orthorhombic Ga2AlN3 (Cmc2_1) (-0.8% biaxial strain in the (001) plane) was studied in PBEsol, where its harmonic mean of the directional hole effective masses equals 0.595 m_0, its ΔE vs. the undeformed cell equals 2.058 meV per atom and its avg. in-plane stress (+ = tension) equals -3.621 GPa.
PbSnSSe (Pm) (-3% biaxial strain in the (001) plane, other dimensions held) was studied in LDA (remark: doubtful: the gap is so narrow that the bands may be inverted), where its harmonic mean of the directional hole effective masses equals 0.315 m_0.
rock salt tantalum monocarbide (Fm-3m) was studied in revPBE, where its N(E) within ~0.2 eV of EF equals 0.326 states/eV per atom and its average Fermi velocity equals 9.377 10⁵ m/s.
Within r²SCAN+rVV10, hexagonal tripotassium bismuthide (P6_3/mmc) is found to have a theoretical Eg^dir of 0.361 eV.